DFT results

[ωB97X-D3(BJ)] gas-phase reaction WCl5 + cyclo[OSiH2OSiH2OSiH2OSiH2] → W(OSiH2OSiH2OSiH2OSiH2Cl)Cl4, second reactant: a molecular model of a siloxane ring of four Si; surface modeled: silica (remark: the new group bends back onto the metal, which a surface may not allow): Hirshfeld charge at the W center of the product = 0.57 e, Hirshfeld partial charge on Si at the reaction center of the product = 0.40 e